Simulation summary

According to PBEsol+D3, AlIn3O6 (R3) has an energy of mixing ΔE_mix (reference states: In2O3 and Al2O3, both in space group R-3c) of 34.53 meV atom⁻¹.
According to LDA, Al3InO6 (R3) (remark: doubtful: it includes the strain energy of another functional's geometry) has an energy of mixing ΔE_mix (reference states: In2O3 and Al2O3, both in space group R-3c) of 50.00 meV atom⁻¹.